Calculated properties

(112̄0) GaBN₂ surface (P3m1, trigonal), 8.6 Å thin film; PBEsol; ionization potential (IP): 5.21 eV
Tl2ZrBr6 (C2/m), (001) surface, 12.2 Å film; HSE12; ionization potential (IP): 7.51 eV